## low quartz (SiO₂), interstitial Ag atom (Agᵢ), charge 0, spin 1/2, about C2 symmetry, nucleus: O with 2 Si at 1.60 to 1.63 Å, 3.68 Å from the atom with the most spin, mean of 2 alike
DD-PBE0 on HSE06 geometries results
remark: this charge is never the stable one
Fermi contact hyperfine coupling a_iso of ¹⁷O: -9.93 MHz
¹⁷O axial hyperfine parameter b with A∥ = a + 2b: -1.59 MHz
¹⁷O CQ: -5.43 MHz
local spin population from Voronoi analysis: 0.011 electrons